First-principles data

- WTeMo2O12 [Imm2]: GGA-PBE (remark: doubtful: it includes the strain energy of another functional's geometry) energy relative to the composition-weighted average of WMoO6 and TeMoO6 in their Imma forms -2.741 meV/atom